DFT results

According to MACE-MPA-0 (machine-learned potential), tetragonal CoNiPt4 (P4/mmm) (+2.25% strain along the [100] axis, no transverse cell relaxation) has an elastic strain energy of 8.044 meV atom⁻¹ and a longitudinal stress in uniaxial tension (+) or compression (−) of 7.608 GPa.